Calculated properties

Within r2SCAN+rVV10, YScTa2O8 (space group P2) (remark: doubtful: it includes the strain energy of another functional's geometry) is found to have a heat of formation of -3.59 eV/atom.